{"formula": "diamond cubic elemental silicon", "sg": "Fd-3m, No. 227", "case": "pair made of C at an interstitial site and H at an interstitial site, charge -1, C1 symmetry, local vibrational mode: the 4th highest of 6", "xc": "r2SCAN", "fraction of the mode's kinetic energy localized on the defect's C atom": 0.71, "fraction of the mode's kinetic energy on a Si atom 1.88 Å from the defect's C atom (larger fraction of 2 such atoms)": 0.09, "fraction of the mode's kinetic energy localized on the defect's H atom": 0.09, "fraction of the mode's kinetic energy on a Si atom 1.89 Å from the defect's C atom": 0.06, "lower of the kinetic energy distribution (KED) fractions for the 2 silicon atoms 1.88 Å from the defect's carbon": 0.05, "angular deviation from ⟨111⟩ of the motion of the carbon atom in the defect [deg]": 16}
{"formula": "4H-SiC", "sg": "P63mc", "case": "As on Si's site next to C on Si's site, 4H polytype, charge +1, C1 symmetry, local vibrational mode: the 4th highest of 6 found about its light atoms, mostly of atoms other than the defect's C, in a phonon gap", "xc": "r2SCAN", "remark": "the defect has a further local mode, which wasn't calculated", "fraction of the mode's kinetic energy on one C atom 1.67 Å from the defect C (larger fraction of 2 such atoms)": 0.29, "fraction of the mode's kinetic energy on a C atom 1.67 Å from the defect C (smaller fraction of 2 such atoms)": 0.25, "fraction of the mode's kinetic energy localized on the defect's C atom": 0.09, "E_kin(atom)/E_kin(mode) for one C at 1.68 Å from the defect C": 0.06, "mode KE fraction on one nearby C": 0.03}